First-principles data

DFT-LDA predicts that TiMoS4 (space group Cm) has a B0 of 68 GPa.
SevenNet-l3i5 (machine-learned potential) predicts that Pb1 Sn1 Te2 (space group P4/mmm) has a heat of formation of -0.35 eV atom⁻¹.
PET-OMAD-S (machine-learned potential) gives a Cu2 La1 Sn2(1 0 0) slab (space group P4/nmm) (film thickness 6.8 Å) a surface energy γ of 0.89 J m⁻².
r²SCAN predicts that the (100) surface of HfZrO4 (space group P21) (5.1 Å film) has a surface energy γ of 1.68 J m⁻².
GGA-PBE predicts that the (11-20) surface of In3PAsSb (space group P3m1) (4.3 Å film) (remark: doubtful: it includes the strain energy of another functional's geometry) has a surface energy γ of 0.34 J m⁻².
PBEsol+U gives Cl1 Cr1 O1 (space group Pmmn) a net magnetic moment μ of 1.00 μ_B/atom.
As measured, Ni1 Si2 (Fm-3m) has a work function of 5.03 eV. GGA-PBEsol gives a Ni1 Si2(1 1 1) slab (space group Fm-3m) (film thickness 12.5 Å) an E_vac − EF of 4.56 eV.
r2SCAN+rVV10 gives Pd5 Sr1 (space group P6/mmm) a N(E) within ~0.4 eV of EF of 0.817 states/eV per atom.
MACE-MPA-0 (machine-learned potential) gives a neutral Y-on-In antisite in Y3InC (space group Pm-3m) (35-atom cell, from the pure elements) a defect formation enthalpy ΔHf of 3.34 eV.
DFT-LDA predicts that Ga substituting for Ge in alpha-GeTe (space group R3m) (1 in 16) (remark: doubtful: it includes the strain energy of another functional's geometry) has a substitution energy E_sub of -0.03 eV.
GGA-PBEsol gives a 6R-CaGe2(11-20) slab (film thickness 8.0 Å) a surface energy γ of 0.87 J m⁻².
GGA-PBE gives a Hg2 Pr1(11-20) slab (space group P6/mmm) (film thickness 5.1 Å) (remark: not the ground state) a surface energy γ of 0.72 J m⁻².
PET-OMat-S (machine-learned potential) predicts that Co1 Ni1 Si2 Ti2 (space group Pmn21) has a G_Hill of 91.92 GPa, a polycrystalline Young's modulus (Hill) of 233.5 GPa and a Voigt-Reuss-Hill Poisson ratio ν_VRH of 0.270.
r²SCAN predicts that a neutral Ti monovacancy (6-fold site) in Ti3C2Si MAX phase (48-atom host supercell, chemical potentials taken from the elemental phases) (remark: doubtful: it includes the strain energy of another functional's geometry) has a defect formation enthalpy ΔHf of 7.50 eV.
GGA-PBE predicts that a H1 In1 O2(1 0 0) slab (space group Pmn21) (film thickness 4.9 Å) (remark: doubtful: it includes the strain energy of another functional's geometry) has a surface energy γ of 1.19 J m⁻².
GGA-PBEsol predicts that substitutional N on the S site in O1 S1 Zr1 (space group P213) (1 in every 8 substituted) has a net spin magnetisation per cell of 1 μ_B and a max. atomic spin moment ms of 0.518 μ_B.
PET-MAD-S 1.6 (machine-learned potential) predicts that substitutional Ge on the Sb site in Hf6 Ni1 Sb2 (space group P31m) (1 in every 6 substituted) has a substitution energy E_sub of -0.09 eV.
SevenNet-0 (machine-learned potential) predicts that a neutral Ga monovacancy (site 3 of 3) in ordered Ga1.5Al0.5O3 (space group R3) (40-atom host supercell, chemical potentials taken from the elemental phases) has a defect formation enthalpy ΔHf of 8.49 eV.
HSE06@PBE gives an antifluorite Rb2S(1 1 1) slab (film thickness 13.6 Å) a calculated band gap of 2.65 eV.
HSE gives a Ge5 Si1(1 0 0) slab (space group Imm2) (film thickness: 6.0 Å, termination: H) an electron affinity χ of 2.87 eV.
DFT-LDA predicts that the (110) surface of VTaC2 (space group P4/mmm) (4.3 Å film) has an E_vac − EF of 3.81 eV.
As measured, undoped ZnS0.5Te0.5 (alloy) has a band gap of 2.36 eV. GGA-PBEsol gives a neutral S monovacancy in ordered ZnS0.5Te0.5 (space group R3m) (supercell size: 28 atoms) a calculated largest Eg near the Fermi energy of 0.846 eV and a calculated energy separation between the highest filled and lowest empty states of 0.846 eV.
rev-vdW-DF2 predicts that a nanosheet of Al1 Ga1 O3 (space group R3m) (1 monolayer) (remark: doubtful) has a valence band maximum below the vacuum level of 8.59 eV.
PBEsol+U predicts that Ni substituting for Li (site 2 of 3) in Li6O2ClBr (space group P4/mmm) (1 in 18) has a net spin magnetisation per cell of 1 μ_B and a max. atomic spin moment ms of 0.904 μ_B.